Calculated properties

GGA-PBEsol run on RuWO4 (space group Cmmm), m/n superlattice, m = 1, n = 1 finished: formation enthalpy = -1.62 eV per atom
HSE06 run on IrRh2Ga3 (space group P4/mmm) finished: V/N = 13.6 Å^3/atom
MACE-MPA-0 (machine-learned potential) run on ordered Nb2Co2In0.5Ga0.5 (space group P4/m), m/n superlattice, m = 1, n = 1 finished: bulk elastic modulus = 187 GPa
GGA-PBEsol run on AuAlZn (space group P4/nmm), m/n superlattice, m = 1, n = 1 finished: calculated bandgap energy = 0.00 eV